First-principles data

Compound; Symmetry; Case; Theory; Remark; Result
MgO(111) after surface hydroxylation, with 13.1 OH/nm² in bridging positions; -; "Ti atom (in Cl3Ti; bonded to 3 Cl, and to 3 O of the surface) of the adsorbed product of the step O-H* + TiCl4 → O-TiCl3* + HCl, adsorbate coverage of 1.09 per nm²"; HSE06 ΔSCF on r2SCAN+rVV10 geometries; "not checked against measurements; the product may have lower forms; less sure, as electrons probably drifted into a level that the hole pulls down; less sure for a transition metal in a compound"; EB(Ti 2p3/2) − EB(Ti 2p3/2 of Ti bonded to 4 Cl in gas-phase TiCl₄) -4.41 eV
Cu; Fm-3m; (100) cleavage with Mn replacing Cu atoms at the fracture plane, Γ_Mn = 3.92 nm⁻² (1 per 4 primitive 2D cells), cell charge q = 0, cleaved between atomic planes spaced by 1.79 Å; DFT (r2SCAN); this method missed its lab check; "relaxed ΔW_sep per Mn atom (bulk-to-surface E_seg, negative if embrittling) -0.14 eV; relative change in relaxed cleavage energy compared with the pristine crystal -2.5 %"
interstitial hydrogen in amorphous indium niobium oxide (In:Nb = 5:1); -; -; DFT (r2SCAN); "a learned potential made the glass; not checked against measurements; only 4 of 12 sites gave a value; in r2SCAN it would probably ionise first at some sites"; SD over sites of the lowest one-hop barrier from H on a metal to a hydroxyl, charge state -1 0.39 eV
conversion of surface-bound cyclo[CH(O)CHCHCHCHCH] to cyclo[CCHCH(O)CHCHCH] by O adatoms, with OH* as co-product, on W(110); -; -; rev-vdW-DF2; not checked against measurements; reaction energy relative to isolated adsorbed species, without coadsorbate interactions 0.77 eV
a 4-atom Ni cluster on bare RuO2(110); -; lowest heaped or upright form; DFT (PBEsol); the slab's magnetism may be an artefact; "min. d(Ni–Ni), intracluster 2.22 Å; minimum distance to surface O atoms 1.82 Å; Bader net charge on the supported cluster (positive = electron-deficient) 1.26 e; sum of the Hirshfeld spin moments of the cluster atoms 3.1 μ_B; adhesion energy of the cluster to the support, without cluster relaxation energy (positive = attractive) 7.72 eV"
(101) face of α-cristobalite (SiO₂) bearing 4.9 single silanols (≡Si–OH) per square nanometre; -; reaction O-H* + SiMe3(NHSiMe3) + MeNH2 → O-SiMe3* + SiMe3(NH2) + MeNH2 (first ligand exchange), computational cell spanning 1.63 nm^2; r2SCAN+rVV10; "not checked against measurements; the by-product is still bonded"; "reaction energy ΔEr before product desorption, referenced to the separated reactants -0.90 eV; energy of desorption of both gaseous products 0.16 eV"
monoclinic ZrO₂; -; silicon–calcium defect pair (Si_{Zr}–Ca_{Zr}), defect charge of -2; DFT (r2SCAN); such values missed their lab check; "initial-state ΔEB(O 1s) w.r.t. perfect crystal (one atom at r = 3.0 Å from defect center, higher-valued of 2 site types at this r) -0.08 eV; defect-induced change in the 1s binding energy of one oxygen atom 3.1 Å from the center of the defect (initial-state model, relative to the perfect crystal) -0.75 eV; defect-induced change in the 1s binding energy of one oxygen atom 3.5 Å from the center of the defect (initial-state model, relative to the perfect crystal) -0.65 eV; oxygen 1s initial-state core-level shift (CLS) in binding energy with respect to the pristine crystal, for the one atom with the lower value among 2 inequivalent types 3.8 Å from the center of the defect -1.09 eV; initial-state ΔEB(O 1s) w.r.t. perfect crystal (one atom at r = 3.8 Å from defect center, higher-valued of 2 site types at this r) -0.16 eV; oxygen 1s initial-state core-level shift (CLS) in binding energy with respect to the pristine crystal, for the one atom with the lower value among 2 inequivalent types 3.9 Å from the center of the defect -0.68 eV"
Si₂N₂O; Cmc2₁; fluorine–fluorine defect pair (F_{O}–F_{O}), ground-state configuration in each charge state; DD-r2SCAN; not checked against measurements; "P_min (q = 0), lowest principal value of the elastic dipole tensor Pij (P > 0 for expansion) -16.0 eV; second-largest principal component of the elastic dipole tensor for charge state 0 (positive if the defect expands the lattice) -1.5 eV; P1 in the 0 charge state (elastic dipole principal values ordered P1 ≥ P2 ≥ P3, positive for dilatation of the crystal) 1.0 eV"
a 3-atom Mg cluster on β-Si3N4(10-10) with 4.5 NH2 and 4.5 NH per nm²; -; lowest form found, unreacted with the surface; DFT (PBEsol); "the same calculation in r2SCAN+rVV10 missed its lab check; the flat form isn't level"; "Eb = [n E_adatom/slab − E_cluster/slab − (n − 1) E_slab]/n 0.38 eV; dissociation energy for loss of one atom as an isolated adatom 0.83 eV; E/atom above the bulk metal 1.08 eV; energy released per atom on forming the adsorbed cluster from free gas-phase atoms (positive if exothermic) 0.63 eV"
bixbyite In₂O₃; Ia-3; gallium–carbon defect pair (Ga_{In}–C_{O}), charge +4, C1 symmetry, local vibrational mode: the 2nd highest of 3 found about its light atoms; PBEsol at r2SCAN's lattice; "its lab check passed, but had no case like this; the defect has a further local mode, which wasn't calculated"; harmonic vibrational wavenumber 1356 cm-1
AuAl₂; Fm-3m; migration of the phosphorus interstitial, P replacing Au at rest, the Au atom kicked out, gas reference P2 at 1 bar, dilute, no compounds formed; PBEsol + harmonic transition-state theory on rescaled r2SCAN geometries and vibrations; "not checked against measurements; the lowest interstitial has a host atom off its site, which may take a high barrier to reach; in the undisturbed crystal it would dissolve less, bind to vacancies more strongly and perhaps move faster; reaching this path from the most stable site may cost more"; "log₁₀ of the permeability Φ (atoms m⁻¹ s⁻¹) at 100 °C -2.0; log₁₀ of the permeability Φ (atoms m⁻¹ s⁻¹) at 400 °C 7.1; log₁₀ of the permeability Φ (atoms m⁻¹ s⁻¹) at 800 °C 11.4"
N₂H₄* → 2 NH₂* on Cl-precovered Ru(0001) (5.9 Cl/nm²); -; periodic surface cell of 1.02 square nanometres; RPBE//rev-vdW-DF2; not checked against measurements; reaction energy relative to isolated adsorbed species, without coadsorbate interactions -1.02 eV
amorphous HfAl2O5; -; reaction Hf-O + H2 → Hf-H + H-O of one molecule with one Hf-O bond, at one 2.11 Å bond picked as typical, with the attacked Hf bonded to 7 O, and the leaving O to 2 Al and 1 Hf at angles of 100° and 101° to the bond; r2SCAN on r2SCAN+rVV10 geometries; "barely checked against measurements; a learned potential made the glass; other bonds change too; probably about 0.2 eV too low, to judge by coupled cluster on molecules; the search is unsure in glasses with a metal; the attacked bond doesn't fully break"; "saddle-point energy (isolated molecule + pristine glass taken as zero) 2.66 eV; E_act with respect to the molecule's most favorable state next to the bond 1.61 eV"
reaction Ir(cod)(Cp)* + O* → Ir(cyclo[CH₂CH₂CHCHCH₂CHCHCH])(Cp)* + OH* on Ir(100); -; cod: 1,5-cyclooctadiene; optB88-vdW//rev-vdW-DF2; "this method puts whole depositions too far uphill; an adsorbate's ring lies on the surface, and has nearly left its metal"; reaction energy relative to isolated adsorbed species, without coadsorbate interactions -3.18 eV
reaction of H₃O⁺(aq) with the Y₂O₃ model cluster Y(OH)F(H₂O)-OY(OH)₂(H₂O) that hydrolyzes the Y–O bond; -; 1 M etchant, +3 explicit H2O, hydrolytic cleavage; LC-ωPBE-D3(BJ)/SMD//B3LYP-D4; "this method missed its lab check; includes the metal's uptake of water; the metal may hold too few waters; forms with a further bridge, which can be much lower, were left out"; "complexation free energy at 25 °C (reactant complex minus separated reactants) -129.8 kJ mol⁻¹; G(TS) − ΣG(isolated reactants) for Y–O bond cleavage at 25 °C -84.2 kJ mol⁻¹; ΔG(separated reactants → product complex) at 25 °C -99.7 kJ mol⁻¹"
H-covered GaN(0001) surface; -; neutral Y atom on Ga's site, 75% H coverage of the top-layer atoms, lateral cell area 1.05 nm²; r2SCAN+rVV10; "this method missed its lab check; includes a rearrangement of the surface"; "segregation energy from the fifth atomic layer to a covered site in the top atomic layer (negative if favorable) 0.25 eV; threefold-site surface segregation energy relative to the fifth atomic layer (negative if favorable) -1.46 eV; E_seg (atomic layer 5 → 3, negative if favorable) 0.04 eV"